Simulation summary

Within GFN1-xTB (tight binding), SiGe3C4 (space group P-43m) is found to have an energy of mixing from SiC and GeC in the F-43m structure of -57.53 meV/atom.
Within HSE, tetragonal ordered Si0.5Ge0.5C (space group P-4m2) (remark: doubtful: it includes the strain energy of another functional's geometry) is found to have an energy of mixing from SiC and GeC in the F-43m structure of 7.875 meV/atom.
Within AM05, cubic ordered Si0.75Ge0.25C (space group P-43m) is found to have an energy of mixing from SiC and GeC in the F-43m structure of 5.755 meV/atom.